According to r2SCAN, Pt on Ti's site in tetragonal BaTiO3 [P4mm] (remark: the perfect host is probably unstable at 0 K) has a Pt–O nearest-neighbour bond length for charge +3 of 1.93 Å, a displacement of Pt from the lattice site in charge state +3 of 0.16 Å, a Pt–O nearest-neighbour bond length for charge +2 of 1.92 Å, a displacement of Pt from the lattice site in charge state +2 of 0.15 Å, a Pt–O nearest-neighbour bond length for charge +1 of 1.98 Å and a displacement of Pt from the lattice site in charge state +1 of 0.14 Å.
According to HSE06, Pt incorporated on the Hf sublattice (PtHf) in ZrHfO$_{4}$ [Cmmm] has a Pt–O nearest-neighbour bond length for charge +2 of 1.94 Å, a displacement of Pt from the lattice site in charge state +2 of 0.00 Å, a Pt–O nearest-neighbour bond length for charge +1 of 1.95 Å, a displacement of Pt from the lattice site in charge state +1 of 0.00 Å, a Pt–O nearest-neighbour bond length for charge 0 of 2.02 Å and a displacement of Pt from the lattice site in charge state 0 of 0.00 Å.
At the DD-RSH-CAM level, Pt in an interstitial position (Pt$_\text{i}$) in tetragonal TiPbO$_{3}$ (remark: this charge state isn't settled) shows a Pt–O nearest-neighbour bond length for charge +4 of 2.00 Å and a Pt–O nearest-neighbour bond length for charge +2 of 2.00 Å.